DFT (PBE) predicts that a sheet of CdBr2 (+0.75% biaxial strain in its plane) (remark: without LO-TO splitting) has a highest Γ-point phonon frequency of 167 cm^-1. SevenNet-0 (machine-learned potential) gives PdRu₃SiGe₃ in Pm, #6 (remark: without LO-TO splitting) a highest Γ-point phonon frequency of 301 cm^-1.